First-principles data

| Compound | Symmetry | System | Functional | Remark | Result |
|---|---|---|---|---|---|
| MoTi4V2N7 | R3m | lattice parameters set to ZrTi4V2N7 values | rVV10 | - | N(E) within ~0.4 eV of EF 0.584 states/eV per atom |
| MnFe2Pd2Ni7 | P4mm | -1% biaxial strain in the (001) plane | PBEsol | - | N(E) within ~0.4 eV of EF 0.806 states/eV per atom; near-EF spin polarization -41.00 %; maximum spin magnetic moment on a single atom 3.428 μ_B; E_strain 1.913 meV atom⁻¹; mean in-plane normal stress in the tension-positive convention -2.712 GPa |
| ZrV5CN5 | P3m1 | -1% biaxial strain in the (0001) plane | AM05 | - | N(E) within ~0.4 eV of EF 0.441 states/eV per atom |
| IrCS4 | P21/c | +0.75% uniaxial strain along [100] | PBE | - | N(E) within ~0.4 eV of EF 0.136 states/eV per atom |
| ordered Hf0.5Zr0.5Si | P21/c | [001] axis strained uniaxially by -1.5% | PBEsol | - | N(E) within ~0.4 eV of EF 0.292 states/eV per atom; E_strain 2.762 meV atom⁻¹; σ (uniaxial, tension positive) -3.502 GPa |
| VNb2TaO8 | Pm | +2.25% [010]/[100] shear strain | WC | - | N(E) within ~0.4 eV of EF 0.477 states/eV per atom; near-EF spin polarization 33.55 %; maximum spin magnetic moment on a single atom 1.764 μ_B |
| Pt7PdGeSi7 | Pm | [001] axis strained by +1.5%, remaining dimensions unchanged | r2SCAN | - | N(E) within ~0.4 eV of EF 0.266 states/eV per atom; E_strain 2.802 meV atom⁻¹; σ (uniaxial, tension positive) 3.995 GPa |
| Al6N5Sb | P3m1 | - | LDA | doubtful | N(E) within ~0.4 eV of EF 0.105 states/eV per atom |
| MgCuAl4O8 | F-43m | [001] axis strained uniaxially by -1% | PBEsol | doubtful | N(E) within ~0.4 eV of EF 0.238 states/eV per atom; near-EF spin polarization -76.95 % |
| TaWMo2Se8 | P3m1 | -1% isotropic strain within the (0001) plane | GFN1-xTB (tight binding) | - | N(E) within ~0.4 eV of EF 0.291 states/eV per atom; E_strain 2.079 meV atom⁻¹; mean in-plane normal stress in the tension-positive convention -1.761 GPa |
| W3MoTe8 | Pm | - | PBE+SOC | - | N(E) within ~0.4 eV of EF 0.318 states/eV per atom |
| manganese(III) orthophosphate (MnPO4) | Cmcm | -1% isotropic strain within the (001) plane | PBE | - | N(E) within ~0.4 eV of EF 0.133 states/eV per atom; near-EF spin polarization 99.88 %; maximum spin magnetic moment on a single atom 3.669 μ_B; E_strain 1.924 meV atom⁻¹; mean in-plane normal stress in the tension-positive convention -2.348 GPa |
| Ba | P6/mmm | - | AM05 | - | N(E) within ~0.4 eV of EF 1.640 states/eV per atom |
| Ag5Cu2Al5 | P3m1 | +3% shear strain between [1-100] and [11-20] | optB88-vdW | doubtful | N(E) within ~0.4 eV of EF 0.337 states/eV per atom; E_strain 0.099 meV atom⁻¹ |
| Ti3NbN4 | R-3m | +4.5% biaxial strain in the (0001) plane, other dimensions held | PBEsol | - | N(E) within ~0.4 eV of EF 0.478 states/eV per atom; E_strain 77.00 meV atom⁻¹; mean in-plane normal stress in the tension-positive convention 25.92 GPa |
| NbW2MoSe8 | P3m1 | (0001)-plane biaxial strain: -3.6%, cell clamped out of plane | PBE+D3(BJ) | doubtful | N(E) within ~0.4 eV of EF 0.257 states/eV per atom |
| Hf2ZrNbO8 | Pmm2 | +2% biaxial strain in the (001) plane, other dimensions held | PBEsol | doubtful: the average over energy may be far from the value at the Fermi level itself, and can even change the other way | N(E) within ~0.4 eV of EF 0.249 states/eV per atom |
| NbPt3S6Se2 | P2/m | at 4 GPa | LDA | doubtful | N(E) within ~0.4 eV of EF 0.376 states/eV per atom |
| Ru2CoNiSi8 | P2/m | at 3 GPa | r²SCAN+rVV10 | - | N(E) within ~0.4 eV of EF 0.355 states/eV per atom |
| CuAl5 | Pmmn | at 1.5 GPa | PBEsol+D3(BJ) | - | N(E) within ~0.4 eV of EF 0.389 states/eV per atom |
| Au10CdSn | C2 | (001)-plane biaxial strain: +1.5%, cell clamped out of plane | PBEsol | - | N(E) within ~0.4 eV of EF 0.290 states/eV per atom; E_strain 7.030 meV atom⁻¹; mean in-plane normal stress in the tension-positive convention 4.231 GPa |
| PdPt2Te3 | Cmc21 | - | PBE | - | N(E) within ~0.4 eV of EF 0.539 states/eV per atom |
| MnPtAs | P-62m | no spin | LDA | doubtful | N(E) within ~0.4 eV of EF 1.690 states/eV per atom |
| TiNbCo2Si2 | P21/m | - | PBEsol | - | N(E) within ~0.4 eV of EF 0.680 states/eV per atom |
| HfZr2NbO8 | P-4m2 | - | AM05 | doubtful | N(E) within ~0.4 eV of EF 0.252 states/eV per atom |
| ScBN2 | P-6m2 | - | rev-vdW-DF2 | - | N(E) within ~0.4 eV of EF 0.285 states/eV per atom |
| nickelous oxide (NiO) | - | 2D sheet | PBEsol | - | N(E) within ~0.4 eV of EF 0.886 states/eV per atom; near-EF spin polarization -42.28 %; maximum spin magnetic moment on a single atom 0.865 μ_B |
| CoNi3Si8 | P4/mmm | - | r2SCAN | - | N(E) within ~0.4 eV of EF 0.154 states/eV per atom |
| PtPd | Fd-3m | - | r2SCAN | doubtful | N(E) within ~0.4 eV of EF 1.529 states/eV per atom |
| TiVO4 | Pmc21 | - | r2SCAN | - | N(E) within ~0.4 eV of EF 0.130 states/eV per atom; near-EF spin polarization 96.21 %; maximum spin magnetic moment on a single atom 0.777 μ_B |
| MnNi2Si | Fm-3m | - | PBE | doubtful: the average over energy may be far from the value at the Fermi level itself, and can even change the other way | N(E) within ~0.4 eV of EF 0.641 states/eV per atom |
| Cu2As2O7 | C2/m | - | PBEsol | not the ground state | N(E) within ~0.4 eV of EF 0.193 states/eV per atom; near-EF spin polarization -5.75 %; maximum spin magnetic moment on a single atom 0.564 μ_B |